DFT results

When TaW₅Mo₄ (space group P4/mmm) (biaxial ε_∥ = -1.5%, (001) plane) is calculated with r2SCAN meta-GGA, the spectral reflectance at 589 nm is 58.90 %, the n at 589 nm is 3.575, the extinction coefficient κ (λ = 589 nm) is 3.723, the n at 193 nm is 1.322 and the extinction coefficient κ (λ = 193 nm) is 3.511.
When HfTa (space group Pm3̄m) (biaxial ε_∥ = -1.5%, (001) plane) is calculated with HSEsol, the calculated E_g is 0.0 eV.
We ran WC on MgPb₃Hg₂Te₆ (space group C2) (remark: doubtful: it includes the strain energy of another functional's geometry) and found that its formation energy is -0.2 eV atom⁻¹.
When CoPd₄In₃ (space group P2/m) (biaxial ε_∥ = +1.6%, (001) plane) is calculated with r2SCAN meta-GGA, the D(E) averaged from about 0.4 eV below to about 0.4 eV above E_F is 0.380 states/eV per atom, the maximum local spin moment is 1.951 μB, the strain-induced change in total energy is 4.009 meV atom⁻¹ and the ⟨σ_∥⟩ (tension positive) is 2.300 GPa.
We ran HSE06 hybrid DFT on BaHfSb₂O₈ (space group C2/m) (biaxial ε_∥ = -1.5%, (001) plane) and found that its longest Hf–neighbour distance in the first coordination sphere is 2.080 Å and its out-of-plane strain ε_⊥ for the (001) orientation is 0.946 %.
We ran PBEsol+SOC on Sr₂UMnO₆ (space group Fm3̄m) (remark: doubtful) and found that its maximum local spin moment is 1.976 μB and its maximum on-site orbital magnetic moment (absolute value) is 0.342 μB.
When LiNaAl₂Se₄ (space group I4̄2m) is calculated with DFT (PBEsol), the elastic constant C13 is 27.83 GPa, the elastic constant C33 is 57.26 GPa, the elastic constant C44 is 5.24 GPa and the Poisson's ratio (Voigt–Reuss–Hill average) is 0.385.
We ran r2SCAN meta-GGA on V₄ZnAlC₂ (space group P6̄m2) (uniaxial strain ∥ [11̄00]: +1%) and found that its ⟨ε_⊥⟩ is -0.217 %.
We ran HISS on Hf3Co6B3Si2Ge (space group Fmm2) and found that its calculated E_g is 0.0 eV.
We ran vdW-DF on Ag2CuBi3 (space group P3m1) and found that its D(E) averaged from about 0.2 eV below to about 0.2 eV above E_F is 0.358 states/eV per atom.
We ran r2SCAN meta-GGA on Sr₄Ca₂SnGeSe₈ (space group C2/m) ([001]–[010] shear strain: +3.6%) and found that its avg. NN distance r_NN is 2.969 Å, its minimum first-shell distance around Sn is 2.975 Å and its longest Sn–neighbour distance in the first coordination sphere is 3.083 Å.
We ran r2SCAN meta-GGA on SrNiIrSn2 (space group P4/nmm) and found that its volume is 22 Å3/atom.
We ran GW (G0W0@PBEsol) on Cu₃ClI₂ (space group Imm2) and found that its calculated E_g is 1.9 eV.
When a nanosheet of HfSnTeS₃ is calculated with rev-vdW-DF2 (remark: doubtful), the work function is 5.9 eV.
When CdHg₃S₂Te₂ (space group R3m) (uniaxial strain ∥ [11̄00]: +2%) is calculated with Stillinger-Weber (force field), the volume is 29 Å3/atom.
When IrCo₅ (space group P6̄2m) is calculated with DFT-LDA (remark: doubtful: it includes the strain energy of another functional's geometry), the formation energy is 0.0 eV atom⁻¹.